Simulation summary

PBE run on Sc5InN6 (space group C2/m) finished: CBM effective mass = 0.42 m₀